Compound	Space group	System	Method	Remark	Result
SiHBr2 adsorbed on the Si-terminated Mo5Si3(110) surface	-	-	rev-vdW-DF2	this method missed its lab check	ΔEf (vs. HBr(g), SiH4(g), H2(g)) -3.26 eV
dissociation of adsorbed RhCl(PF3)2 to adsorbed RhCl(PF3) and PF3 on the Rh(211) surface with NH preadsorbed at a coverage of 7.9 nm⁻²	-	1.78 nm² cell	harmonic transition-state theory on RPBE//rev-vdW-DF2	an adsorbed state may be short-lived; it may split as it lands; the saddle has no imaginary mode on a rigid slab; may be too fast, as any rise to the separated fragments isn't counted	base-10 logarithm of the forward reaction rate constant in s⁻¹ at 200 °C -0.1; base-10 logarithm of the forward reaction rate constant in s⁻¹ at 300 °C 1.9; base-10 logarithm of the forward reaction rate constant in s⁻¹ at 400 °C 3.3
conversion of adsorbed C6H6 to adsorbed CHCHCHCHCHCH on Pt(111)	-	-	r²SCAN+rVV10//rev-vdW-DF2	the same calculation in rev-vdW-DF2 missed its lab check	energy barrier for the surface reaction from the adsorbed initial state 1.98 eV; transition-state energy relative to the gas-phase reactant -0.60 eV
polar tetragonal (P4mm) PbTiO3(001) slab between the (001) faces of two short-circuited chromium electrodes	-	16 cation planes thick, ending in TiO2 below and PbO above, bcc Cr strained to fit the film, abrupt single-domain model, polarized away from the top interface	RPBE on r²SCAN+rVV10 geometries	not checked against measurements; sensitive to the k-mesh; carriers spilled into the film in r2SCAN+rVV10, so barriers and fields reflect a pinned band edge, not the interface	out-of-plane electric field E_film (negative if opposed to the polarization P) -0.3 MV/cm
polar orthorhombic (Pca21) ZrO2 with S on 1.56% of the anion sites	-	stress-free, Zr32O63S cell, single domain, axis 1 the long one and 3 along the polarization as counted from fluorite	r²SCAN+rVV10	not checked against measurements	stiffness matrix element C11 371 GPa; stiffness matrix element C22 372 GPa; stiffness matrix element C33 355 GPa; stiffness matrix element C23 123 GPa; stiffness matrix element C13 106 GPa; stiffness matrix element C12 148 GPa
Al1 As4 In3	P-43m	Rh_{Al}, an ordered alloy	r²SCAN+rVV10 with HSE06 band edges	-	zero-phonon transition energy for hole capture by the q = 0 defect 0.54 eV; reorganisation energy λ for hole capture by a centre of charge 0 0.11 eV; average phonon energy ⟨ħω⟩ for hole trapping at a defect of charge 0 19 meV; S (Huang–Rhys, lower bound) for h⁺ capture at q = 0 6.1; classical activation barrier to radiationless hole capture at a centre of charge 0 0.39 eV; emission linewidth at 300 K for hole capture by the 0 charge state 0.19 eV
monoclinic gallium oxide	-	Fe_{Ga}–Si_{Ga} pair, in its lowest form at each charge	r2SCAN	the pair may not be bound; not checked against measurements	relaxation volume (charge state +2, electron reservoir at the VBM) -5.4 Å³; relaxation volume at charge +2, Fermi level at the bottom of the conduction band 9.1 Å³
hydroxylated monoclinic ZrO2(-111), with 4.5 bridging OH per nm²	-	Hf atom (in C4H12HfN2; bonded to 2 N, and to 4 O of the surface) of the adsorbed product of the step O-H* + O-Hf(NMe2)3* → (O)2Hf(NMe2)2* + HNMe2 (earlier: Hf(NMe2)4 binds at O-H and loses NMe2 as HNMe2), coverage 0.75 per nm²	HSE06 ΔSCF on r²SCAN+rVV10 geometries	its lab check passed, but had no case like this; its calibration, in a metal, may not carry over; the product may have lower forms; less sure for a transition metal in a compound	BE(Hf 4f7/2) relative to E_vac of the surface prior to adsorption (single-line experimental calibration) 19.89 eV
wurtzite aluminum nitride	P63mc	Co_{Al}, charge -2, spin 1, about C1 symmetry, nucleus: Al with 4 N at 1.81 to 1.92 Å, 3.02 Å from the atom with the most spin	r²SCAN on HSE06 geometries	-	²⁷Al nuclear quadrupole coupling constant (NQCC) -7.15 MHz; Voronoi atomic spin population ρ -0.006 electrons
reaction Cu(Me-amd)* → Cu(CH3NC(CH3)NCH2)* + H* on Al-terminated θ-CuAl2(001) precovered with 15.7 Al per nm²	-	1.46 nm² cell, Me-amd: N,N'-dimethylacetamidinate	RPBE//rev-vdW-DF2	the surface itself rearranges; an adsorbed state may be short-lived; no saddle was found on the path	maximum energy along the proposed reaction path, relative to the adsorbed reactant 1.58 eV
amorphous In-Ga-Zn oxide (In:Ga:Zn = 1:3:6)	-	Ga atom (bonded to 5 O; to 4 O without the defect; 3.30 Å from the defect) at interstitial H (charge +1; as a hydroxyl; nearest metals Zn at 2.3 Å, Zn at 2.4 Å, Zn at 2.5 Å, Zn at 2.6 Å and In at 2.8 Å)	r2SCAN	not checked against measurements; a learned potential made the glass; includes a lasting rearrangement of the glass; without the cell's charged background, about 0.2 eV higher per unit of positive charge; with the core hole its sign may differ	Ga 1s binding energy shift without final-state effects, relative to the Ga average in the defect-free film -0.39 eV; initial-state gallium 1s core-electron binding energy minus that of the same atom without the defect -0.47 eV
bare (110)-oriented surface of rutile-structured TiO2	-	N atom (in C6H14N; bonded to 2 C, and to Ti of the surface) of the adsorbed product of the step SiH3(NiPr2) → SiH3* + NiPr2*, coverage 0.87 per nm²	r²SCAN+rVV10	the product may have lower forms	distance from N to its nearest bonded C neighbour 1.48 angstrom; N-C bond length (max) 1.49 angstrom; adsorbate–substrate bond distance d(N–Ti) 1.88 angstrom; vertical distance above the highest heavy atom of the adsorbate-free surface 1.1 angstrom
gas-phase dissociative electron attachment e⁻ + SiH3(NsBu2) → SiH3⁻ + NsBu2	-	-	CCSD(T)//ωB97X-D3(BJ)	not checked against measurements	0 K thermochemical threshold energy 2.34 eV
interstitial H near the interface of Si2N2O on Si(001)	-	0.4 Å into the amorphous Si2N2O from interface 2, bonded to 1 N at charge +1, bonded to 1 N at charge -1	TASK	one site in one model; shallow levels aren't counted	stable charge state throughout the Si band gap 1 e
a-Al2O3 surface, no adsorbates	-	reaction AlCl3(PMe3)* + PMe3(g) → AlCl3(PMe3)2* at a top Al atom (originally bonded to 3 O), 1.11 nm² cell	RPBE//r²SCAN+rVV10	not checked against measurements; a state may be metastable; crowded by its periodic images; one patch of a glass that a learned potential made	ligand uptake energy (negative = exothermic) 0.72 eV
metathesis reaction InF3 + BBr3 → InBrF2 + BBr2F in the gas phase	-	-	CCSD(T)//ωB97X-D3(BJ)	not checked against measurements	ΔH of reaction at 298 K -147.8 kJ/mol
wurtzite AlN co-doped with Zn (8.33% of cation sites) and Zr (8.33% of cation sites)	-	(0001) film at -3% biaxial strain, one quasi-random Al40Zn4Zr4N48 cell, uniform polarization reversal through the layered hexagonal structure	r²SCAN+rVV10	not checked against measurements	ferroelectric switching barrier 584.9 meV per formula unit; energy difference between the reversed and initial states at fixed dopant positions 5.3 meV per formula unit; spontaneous polarization Ps (half the switched charge along c) 141.5 μC/cm²
α-cristobalite SiO2(101) surface with 4.9 single silanol groups/nm²	-	reaction O-Ta(NMe2)4* + H2O + H2O → O-Ta(NMe2)3(OH)* + HNMe2 + H2O (co-reactant's ligand exchange; following O-H* + Ta(NMe2)5 → O-Ta(NMe2)4* + HNMe2; the grafted Ta is bonded to one O of the surface), 1.63 nm² cell	r²SCAN+rVV10	-	saddle-point distance R(H···O) of the bond formed in the reaction 1.50 angstrom; saddle-point distance R(H···N) of the bond formed in the reaction 1.42 angstrom; saddle-point distance R(Ta···O) of the bond formed in the reaction 2.27 angstrom; interatomic O-H distance at the TS for the shorter of two bonds that break 1.02 angstrom; interatomic O-H distance at the TS for the longer of two bonds that break 1.12 angstrom; TS bond length of the scissile Ta-N bond 2.17 angstrom
ferroelectric strontium bismuth tantalate	-	B_{O}, on the 8b site with 1 Ta neighbours at a mean 1.89 Å	HSE06	-	nearest-neighbour B–O distance, charge state +5 1.35 angstrom; off-center distance of the B dopant, charge state +5 1.82 angstrom; nearest-neighbour B–Ta distance, charge state -3 2.16 angstrom; off-center distance of the B dopant, charge state -3 0.63 angstrom
nitrogen vacancy near the HfO2/GaN(0001) interface	-	0.9 Å into the GaN from interface 2, the N face, (000-1), of GaN against HfO2, total charge +2, reaction: H in the N vacancy → the vacancy + H on a nearby anion	HSE06	one path at one site in one model; not checked against measurements	ETS − EIS 2.05 eV
Al(CH3CH(CH2)CH3)3 → Al(CH3CH(CH2)CH3)2 + CH3CH(CH2)CH3 (all species adsorbed, RuAl(110), Al/Ru termination)	-	-	harmonic transition-state theory on rev-vdW-DF2	this method missed its lab check on barriers	base-10 logarithm of the forward reaction rate constant in s⁻¹ at 200 °C 12.3; base-10 logarithm of the forward reaction rate constant in s⁻¹ at 300 °C 12.6; base-10 logarithm of the forward reaction rate constant in s⁻¹ at 400 °C 12.8; log10 of the reverse rate constant in s⁻¹ at 300 °C, per site at unit coverages 8.8; log10 of the reactive uptake coefficient per gas-surface collision at T = 300 °C 0.0
amorphous SiO2 with an orthorhombic Hf0.5Zr0.5O2(100) overlayer	-	Si atom (bonded to 4 O at 1.59 to 1.63 Å; 7.3 Å from the defect's centre; 0.6 Å into the amorphous SiO2 from the interface) at interstitial H (charge +1; 2.1 Å into the amorphous SiO2 from the interface) in a stack	PBEsol ΔSCF on HSE06 geometries	atoms' shifts narrowly missed their lab check; one small model of the interface; the alloy is an ordered stand-in; the frozen core made Si's shifts 12% too large in test molecules	core-level shift (CLS) of Si 2p from its mean binding energy inside the pristine (defect-free) amorphous SiO2 -0.60 eV; initial-state contribution to the Si 2p core-level shift relative to the mean line position inside defect-free amorphous SiO2 -0.07 eV; final-state relaxation component of the silicon 2p photoemission shift from the average line inside the amorphous SiO2 before the defect is introduced -0.53 eV
an intermediate of the gas-phase silylation Ti(N(CH3)2)4 + SiH2Cl2 → Ti(N(CH3)2)3(SiHCl2) + HN(CH3)2	-	singlet, whose only reacting bonds are the old Ti-N and the new H-N	ωB97X-D3(BJ)	-	Ti–N distance (bond broken in the reaction) 2.12 angstrom; Ti-N MBO (bond broken on reaction) 0.54; H–Si distance (bond broken in the reaction) 2.22 angstrom; H-Si MBO (bond broken on reaction) 0.53; Ti–Si separation for the bond created by the reaction 4.29 angstrom; Ti–Si Mayer BO (bond made in the reaction) 0.03
the reaction SiH3Cl* → SiH2Cl* + H* on Si-terminated NiSi2(111) precovered with 9.5 Cl per nm²	-	1.15 nm² cell	optB88-vdW//rev-vdW-DF2	the same calculation in rev-vdW-DF2 missed its lab check on clean surfaces' barriers; the surface itself rearranges; the layer rearranges into a higher form than its reference, and a lower one may exist	energy barrier for the surface reaction from the adsorbed initial state 1.90 eV; reverse barrier height, Eb,rev, from products at infinite separation on the surface 1.20 eV; transition-state energy relative to the gas-phase reactant 1.56 eV
amorphous In-Ga-Zn-O (In:Ga:Zn = 1:4:1)	-	Ga atom (bonded to 4 O; 2.61 Å from the defect) at interstitial H (charge -1; as H on metal; nearest metals Ga at 1.5 Å, Ga at 2.6 Å, Ga at 2.6 Å, In at 2.9 Å and Zn at 3.2 Å)	r2SCAN	not checked against measurements; a learned potential made the glass; usually not the lowest form at this charge; includes a lasting rearrangement of the glass; without the cell's charged background, about 0.2 eV higher per unit of positive charge; with the core hole its sign may differ	Ga 1s binding energy shift without final-state effects, relative to the Ga average in the defect-free film 0.08 eV; initial-state gallium 1s core-electron binding energy minus that of the same atom without the defect 0.11 eV
CNH adsorbed on the Al-terminated NiAl(100) surface	-	-	optB88-vdW//rev-vdW-DF2	the same calculation in rev-vdW-DF2 missed its lab check	ΔEf (vs. CH4(g), NH3(g), H2(g)) 0.79 eV
intermediate in the aqueous cleavage of the Si-H bond of Si(OH)3-H by HF with H3O⁺	-	3 further explicit waters, etchant at 1 mol/L, its parts already together, associative path; at this point: adduct	ωB97M-V/SMD//B3LYP-D4	-	WBI of the Si–H bond to the leaving group 0.82; intrinsic atomic orbital partial charge on the central silicon atom 1.69 e; leaving H atom charge (IAO) -0.25 e; WBI(Si–F, new bond) 0.47
tantalum nitride (TaN)	P-62m	vacancy-mediated Y diffusion, on Ta's site, paired with a vacancy of Ta, rich limits set by the pure elements or spontaneous vacancies, ignoring other compounds	optB86b-vdW on r²SCAN geometries	the same calculation in r2SCAN missed its lab check; may not be converged with the cell's size; diffusion in real samples may be far faster	activation energy for diffusion including vacancy formation in the tantalum-rich limit 6.68 eV; activation energy for diffusion including vacancy formation in the nitrogen-rich limit 3.99 eV
elementary step SiH2I2* → SiH2I* + I* on the Si termination of tetragonal MoSi2(112) at 6.5 nm⁻² Br precoverage	-	1.24 nm² cell	optB88-vdW//rev-vdW-DF2	the same calculation in rev-vdW-DF2 missed its lab check on clean surfaces' barriers; the layer has a lower arrangement that the search missed; the barrier may be too high, as the path starts above the reactants' lowest state; the surface itself rearranges; the layer rearranges into a higher form than its reference, and a lower one may exist; it binds differently on the clean surface	TS energy shift, covered minus clean surface, gas-referenced 2.07 eV
zincite (zinc oxide)	-	S_{O}, charge 0, C3v symmetry	r2SCAN	-	average distance between the defect S atom and 4 neighboring Zn atoms 2.242 angstrom; total magnetic moment (spin contribution) 0 μ_B
Si2N2O	Cmc21	B on Si's site next to a vacancy of O, in its lowest form at each charge	DD-r²SCAN	the supercell may bias an open shell's anisotropy; not checked against measurements	dE_f/dε for biaxial strain in the (001) plane, tension positive, q = 0 18 meV/%; formation energy change per unit tensile strain under [100] uniaxial stress, defect charge 0 -19 meV/%
Mg1 Se4 Zn3	P-43m	Si_{Se}, an ordered alloy, in the growth that favours it most, with chemical potentials relative to the elements of 0 eV for Si and -1.7 eV for Se	r²SCAN with HSE06 band edges	not checked against measurements	defect formation enthalpy with the Fermi energy at midgap 2.81 eV